DFT results

According to HSE06, a nearest-neighbor N_Si–Ge_Si pair in Si (μ_tot(q = 0) = 1 μB, μ_tot(q = -1) = 0 μB) (remark: such values missed their lab check) has a relaxation energy (charge 0, from the geometry of charge -1) of 0.32 eV, a Huang Rhys factor (charge 0, from the geometry of charge -1) of 19, an effective phonon energy (charge 0, along the 0/-1 configuration coordinate) of 17 meV, a relaxation energy (charge -1, from the geometry of charge 0) of 0.23 eV, a Huang Rhys factor (charge -1, from the geometry of charge 0) of 14 and an effective phonon energy (charge -1, along the 0/-1 configuration coordinate) of 16 meV.